Calculated properties

We ran PBEsol on an ultrathin sheet of SnGe<sub>2</sub>Si<sub>3</sub>P<sub>6</sub> and found that its mixing enthalpy ΔH<sub>mix</sub> with respect to GeSiP<sub>2</sub> and SnSiP<sub>2</sub> in the same 2D structure is 7.263 meV atom⁻¹.